First-principles data

Within DFT (r2SCAN), Hf<sub>5</sub>CdSi<sub>4</sub> (P4/m) (middle pair) is found to have a shortest Cd···Cd pair distance d<sub>min</sub> of 3.717 Å.
Y<sub>2</sub>Sc<sub>2</sub>CdIn<sub>11</sub> (Cm) (far pair) was studied in DFT (r2SCAN), where its shortest Cd···Cd pair distance d<sub>min</sub> equals 5.594 Å.
ordered Mg<sub>1.75</sub>Cd<sub>0.25</sub>GeO<sub>4</sub> (C222<sub>1</sub>) (middle pair) was studied in hybrid DFT (HSE06), where its shortest Cd···Cd pair distance d<sub>min</sub> equals 5.089 Å.
Within DFT (r2SCAN), Sc<sub>25</sub>Cd<sub>2</sub>N<sub>27</sub> (Immm) (close pair) is found to have a shortest Cd···Cd pair distance d<sub>min</sub> of 3.217 Å.